Calculated properties

crystal; symmetry; theory; mean interlayer distance [angstrom]
TiSnSSe3; Pm; r2SCAN+D3(BJ); 6.023
monoclinic ordered BiSbS1.5Te1.5; No. 10; HSE06+D3; 10.27
monoclinic Se7 Ta1 Te1 Zr3; No. 8; r2SCAN+D3(BJ); 6.325
monoclinic Hf1 S2 Se2 V1; No. 12; rVV10; 5.944
Ta2ReS5Se; Cm; r2SCAN+D3(BJ); 6.170
monoclinic S2 Sn1 Zn1; No. 8; HSE06+D3; 4.491
monoclinic Se10 Sn3 Ti2; No. 12; rVV10; 5.948
monoclinic ordered Hf0.25Zr0.75S2; No. 10; r2SCAN+D3(BJ); 5.852